First-principles data

With r2SCAN, we obtain for La2GeS (R-3m) a total magnetic moment per atom of 0.00 μ_B/atom.
Calculations on Cd30Se32Si (#215) with r²SCAN+rVV10 yield an average volume per atom of 28.2 Å3/atom.
Calculations on AlS3Si (#148) with r²SCAN+rVV10 yield a barrier height for layer gliding of 1.13 meV/Å².
With r2SCAN, we obtain for TiPd2 (Immm) an E_form of -0.65 eV/atom.
Calculations on O16TeTi7 (#8) with PBEsol yield a total magnetic moment per atom of 0.00 μ_B/atom.
Calculations on Ta3ReSb12O32 (P1) with r2SCAN (remark: the magnetic order is undecided) yield a total magnetic moment per atom of 0.04 μ_B/atom.
With r2SCAN, we obtain for AlGa2Ir (#194) a total magnetic moment per atom of 0.00 μ_B/atom.
Calculations on V2Fe (I4/mmm) with r2SCAN yield a total magnetic moment per atom of 0.00 μ_B/atom.
Calculations on Li5O4Tl (#59) with r2SCAN yield a total magnetic moment per atom of 0.00 μ_B/atom.
Calculations on Co2IrPd7 (P4/mmm) with r2SCAN yield a rigidity modulus of 72 GPa and a Young's modulus (Y) of 193 GPa.
With r²SCAN+rVV10, we obtain for the (110) face of Ag2CdSe4Sn (#7) a surface energy γ of 0.34 J/m².
With r²SCAN+rVV10, we obtain for the (111) face of AlPt2Zn (#139) a surface energy γ of 1.93 J/m².
With r²SCAN+rVV10, we obtain for La3Mg2Si3 (#193) a total magnetic moment per atom of 0.00 μ_B/atom.
Calculations on Ba2Mg2Zn2B3As4N3 (P-1) with r2SCAN yield an E_form of -1.08 eV/atom.
With HSE06, we obtain for cubic CoO (#225) a calculated minimum vertical gap between the valence and conduction bands of 4.22 eV.
Calculations on InSe2Tb (#166) with r2SCAN yield a volumetric mass density of 6.24 g/cm^3 and an energy above the convex hull of competing phases of 36 meV per atom.
When AgCl (phase not stated) is measured, the band gap is 3.3 eV (single crystal, 4.2 K, indirect). Calculations on AgCl (#63) with HSE06 yield a calculated band gap Eg of 2.55 eV.
Calculations on Ga2Ru3Sb5 (#217) with HSE06 yield a calculated band gap Eg of 0.40 eV.
Calculations on BaGeLaPd4Si3 (#11) with PBEsol yield an average volume per atom of 19.2 Å3/atom.
Calculations on Ge8Ni8Th3 (#139) with r2SCAN yield a total magnetic moment per atom of 0.00 μ_B/atom.
Calculations on Hg8Mn4Ni8W (#83) with r2SCAN yield an E_form of 0.14 eV/atom.
With r²SCANh, we obtain for Al2Cr3O12 (#148) a total magnetic moment per atom of 0.00 μ_B/atom.
Calculations on Mg2N4SbSc (#13) with HSE06 yield a calculated band gap Eg of 3.35 eV.
Calculations on AuCs5I4 (#12) with r²SCAN+rVV10, without spin-orbit coupling, averaged at 300 K, over all directions yield an avg. mh* of 4.42 m_e.